First-principles data

Formula & Symmetry & System & Method & Remark & Result & experimental value \\
\hline
Ga$_{2}$SeS & No. 187 & Sb incorporated on the Se sublattice, 1 of 8 replaced & DFT-LDA & doubtful & calculated maximum bandgap in the neighbourhood of the Fermi energy 0.322 eV & - \\
LuIn$_{2}$GaO$_{6}$ & No. 146 & N incorporated on the O sublattice (site 1 of 2), 1 of 24 replaced & GGA-PBE & - & calculated maximum bandgap in the neighbourhood of the Fermi energy 0.769 eV; calculated energy gap between occupied and unoccupied states 0.752 eV & - \\
Na$_{2}$SeO$_{3}$ & No. 150 & neutral Na monovacancy (site 2 of 3), supercell of 36 atoms & vdW-DF-C09 & - & calculated maximum bandgap in the neighbourhood of the Fermi energy 4.084 eV; calculated energy gap between occupied and unoccupied states 0.000 eV & - \\
Ge$_{4}$SnSiN$_{8}$ & No. 1 & - & PW91 & - & calculated maximum bandgap in the neighbourhood of the Fermi energy 1.365 eV; calculated energy gap between occupied and unoccupied states 1.365 eV & - \\
Hf$_{3}$ZrO$_{8}$ & No. 38 & - & GGA-PBEsol & - & calculated maximum bandgap in the neighbourhood of the Fermi energy 4.349 eV; calculated energy gap between occupied and unoccupied states 4.349 eV & - \\
Mg4S3Te & Pm & Br substituting for Te (site 2 of 2), 1 in 4 & GGA-PBE & - & calculated maximum bandgap in the neighbourhood of the Fermi energy 1.309 eV; calculated energy gap between occupied and unoccupied states 0.067 eV & - \\
β-Si3N4 & P63/m & - & GGA-PBE & - & calculated maximum bandgap in the neighbourhood of the Fermi energy 4.064 eV; calculated energy gap between occupied and unoccupied states 4.064 eV & Si3N4 (amorphous): band gap = 5.0 eV (298 K) \\
HfZrO$_{4}$ & No. 12 & - & GGA-PBE & - & calculated maximum bandgap in the neighbourhood of the Fermi energy 4.109 eV; calculated energy gap between occupied and unoccupied states 4.109 eV & - \\
BiSb$_{3}$SeTe$_{5}$ & No. 8 & Ge incorporated on the Sb sublattice (site 3 of 3), 1 of 9 replaced & r²SCAN+D3(BJ) & - & calculated maximum bandgap in the neighbourhood of the Fermi energy 0.334 eV; calculated energy gap between occupied and unoccupied states 0.000 eV & - \\
SnSi7Ge8 & P1 & Al substituting for Si (site 2 of 7), 1 in 14 & GFN1-xTB (tight binding) & - & calculated maximum bandgap in the neighbourhood of the Fermi energy 0.253 eV; calculated energy gap between occupied and unoccupied states 0.000 eV & - \\
GeBi2Sb2Te7 & P3m1 & - & HSE06@PBE & - & calculated maximum bandgap in the neighbourhood of the Fermi energy 0.467 eV; calculated energy gap between occupied and unoccupied states 0.467 eV & - \\
SnSiO4 & Cmmm & Sb substituting for Sn, 1 in 4 & r2SCAN meta-GGA & doubtful & calculated maximum bandgap in the neighbourhood of the Fermi energy 1.877 eV & - \\
InAlPAs & No. 9 & neutral As-on-P antisite, supercell of 32 atoms & HSE06@PBE & - & calculated maximum bandgap in the neighbourhood of the Fermi energy 2.053 eV; calculated energy gap between occupied and unoccupied states 2.053 eV & - \\
Cd$_{2}$ZnTe$_{3}$ & No. 8 & - & rev-vdW-DF2 & - & calculated maximum bandgap in the neighbourhood of the Fermi energy 0.626 eV; calculated energy gap between occupied and unoccupied states 0.626 eV & - \\
α-Sr3P2O8 & R-3m & neutral P vacancy, 52-atom cell & r2SCAN meta-GGA & - & calculated maximum bandgap in the neighbourhood of the Fermi energy 1.606 eV; calculated energy gap between occupied and unoccupied states 1.606 eV & - \\
Zn$_{2}$SSe & No. 160 & - & PW91 & - & calculated maximum bandgap in the neighbourhood of the Fermi energy 1.506 eV; calculated energy gap between occupied and unoccupied states 1.506 eV & - \\